First-principles data

r2SCAN+rVV10 predicts that a P atom (bonded to 3 H, and to Si of the surface) of intact adsorbed PH3 on pristine Si0.5Ge0.5(100) with buckled dimers in a p(2×2) arrangement (coverage 0.82 × 10¹⁴ cm⁻²) (remark: one random arrangement of the alloy) has a shortest bond length P-H of 1.41 Å, a longest bond length P-H of 1.42 Å, a bond length P-Si (to the surface) of 2.29 Å and a height above the adsorbate-free surface's top heavy atom of 1.3 Å.